DFT results

gaseous WMe4⁻, doublet, anion of: tetramethyltungsten / ωB97X-D3(BJ) / distance between the central W atom and a coordinating C atom 2.139 Å / minimum C-W-C angle 96 deg / θ_max(C–W–C) 141 deg